{"formula": "hexagonal yttrium(III) oxide", "sg": "P-3m1, #164", "case": "point defect Er_Y, site fraction 1/12", "xc": "DFT (PBEsol)", "lattice constant a [Å]": 3.635, "lattice parameter c [Å]": 5.781, "⟨dNN⟩ (dopant site, 7-fold coordination) [Å]": 2.353, "lattice volume change on a per-atom basis [%]": -0.151}
{"formula": "CaMgSn", "sg": "P4/nmm, #129", "case": "point defect Bi_Sn, site fraction 1/8", "xc": "r2SCAN meta-GGA", "lattice constant a [Å]": 4.630, "lattice parameter c [Å]": 7.736, "⟨dNN⟩ (dopant site, 9-fold coordination) [Å]": 3.247, "lattice volume change on a per-atom basis [%]": 0.604}
{"formula": "TaWMo", "sg": "Fmm2, #42", "xc": "r2SCAN meta-GGA", "lattice constant a [Å]": 3.197, "lattice constant b [Å]": 4.573, "lattice parameter c [Å]": 13.50, "crystal density [g/cm3]": 15.50, "⟨dNN⟩ [Å]": 2.730, "minimum interatomic distance [Å]": 2.703}
{"formula": "CuIn2S2Se2", "sg": "C2, #5", "xc": "r2SCAN meta-GGA", "lattice constant a [Å]": 7.763, "lattice constant b [Å]": 11.43, "lattice parameter c [Å]": 5.505}